Calculated properties

- the reaction acac* + NH3* → Hacac* + NH2* on Rh(100), Hacac: acetylacetone (enol), acac: acetylacetonate: harmonic transition-state theory on r²SCAN+rVV10//rev-vdW-DF2 (remark: the same calculation in rev-vdW-DF2 missed its lab check on barriers) log10 of the forward rate constant in site⁻¹ s⁻¹ at 200 °C and unit coverages 4.0, log10 of the forward rate constant in site⁻¹ s⁻¹ at 300 °C and unit coverages 5.2, log10 of the forward rate constant in site⁻¹ s⁻¹ at 400 °C and unit coverages 6.1, log10(k_rev/s⁻¹) at 300 °C, per site at unit coverages 4.9
- reaction Ru(Me-amd)2(CO)2* → Ru(CH3NC(CH3)NCH2)(Me-amd)(CO)2* + H* on Ru(10-15) precovered with 11.8 H per nm², 1.69 nm² cell, Me-amd: N,N'-dimethylacetamidinate: harmonic transition-state theory on r²SCAN+rVV10//rev-vdW-DF2 (remark: the same calculation in rev-vdW-DF2 missed its lab check on clean surfaces' barriers; an adsorbed state may be short-lived; may be too fast, as any rise to the separated fragments isn't counted) base-10 logarithm of the forward reaction rate constant in s⁻¹ at 200 °C 4.1, base-10 logarithm of the forward reaction rate constant in s⁻¹ at 300 °C 5.8, base-10 logarithm of the forward reaction rate constant in s⁻¹ at 400 °C 7.0